Computed values

## Ca4GeS5, (100)-cut slab, film thickness ~9 Å, plane indexed on the ordered lattice, Cd replacing the outermost Ca atoms
HSE results
EA: 3.38 eV